crystal, symmetry, system, method, remark, result, measured
rock-salt ZnO, Fm-3m, -1.5% uniaxial strain along [111], HSEsol, -, m_e* 0.22 mₑ, "unstrained ZnO (phase not stated): electron mass = 0.24 m_e (single crystal, bare mass, above LO phonon frequency, Faraday effect)"
orthorhombic Pt₃CuZn₄, Cmcm, -, PET-OMat-S (machine-learned potential), -, formation energy from the elements -0.46 eV/atom, -
C26H12Cl4GaTe14, P21/m, -, HSE12s, -, computed energy gap 0.00 eV, -
rhombohedral Ta₂Nb₂VC₅, R3m, -, rMS-RPBEl, -, computed energy gap 0.00 eV, -
orthorhombic CoNi, Pmma, at a pressure of 20 GPa, EAM (force field), -, B_0 250 GPa, -
tetragonal LaRuGe₃, I4mm, -, DFT-r2SCAN, -, cell volume per atom 19.9 Å^3/atom, -
orthorhombic ordered Sn₀.₇₅Ge₀.₂₅O₂, Pmmm, (010) in-plane biaxial strain of -1%, DFT-r2SCAN, -, m_e* 0.22 mₑ, -
orthorhombic AlNbO₄, P2₁2₁2, -, optPBE-vdW, -, aggregate shear-wave velocity V_S 4.539 km/s; Debye temperature from elastic wave velocities 689.2 K, -
monoclinic ordered BeHg₀.₅Zn₀.₅Te₀.₅Se₁.₅, Cm, (001) in-plane biaxial strain of -0.8%, DFT-PBEsol, -, cell volume per atom 22.2 Å^3/atom, -
triclinic BeZnPb₂As₄, P1, -, DFT-PBEsol, -, formation energy from the elements 0.03 eV/atom, -
PtBi, P63/mmc, on the lattice of PtSb, DFT-PBEsol, doubtful, mean magnitude of the group velocity on the Fermi surface 8.827 10⁵ m/s, -
alpha-SnSe, -, shear strain of +3.6% between the [100] and [010] directions, DFT-HSE06, -, computed minimum direct band gap 1.418 eV; median energy of optical transitions 3.444 eV, "unstrained SnSe (orthorhombic, Pnma): smallest direct gap = 1.2 eV (300 K)"